Calculated properties

Q: What does LAK on r2SCAN geometries give for an O atom (neighbours Ga at 1.83 Å (which has 4 O), Ga at 1.85 Å (4 O), Ga at 2.12 Å (5 O); 3.38 Å from the defect) at an O vacancy holding one H (charge -1; as H on metal; the missing O was bonded to 3 Ga; nearest metals Ga at 1.8 Å, Ga at 1.9 Å, Ga at 2.4 Å, Ga at 3.3 Å and Ga at 3.6 Å) in non-crystalline Ga2O3 (remark: such values missed their lab check; a learned potential made the glass; metals trap two of the electrons, and in HSE06 such forms are almost never as stable as charge +1)?
A: The C_Q (e²qQ/h) of ¹⁷O is 4.56 MHz and the η_Q is 0.49.